[GGA-PBE] Nb3SbO10 in Cm, No. 8 (remark: doubtful: it includes the strain energy of another functional's geometry): energy of mixing from Sb2O5 and Nb2O5 in the Cmcm structure = 15.61 meV/atom